IrSnTe (space group P21/c), biaxial ε_∥ = -1.5%, (001) plane / PET-OMat-S (machine-learned potential) / atomic volume 22.7 Å³ per atom
Nb5VMo2 (space group C2), -4.5% uniaxial strain along [100] / HSE06 / atomic volume 16.5 Å³ per atom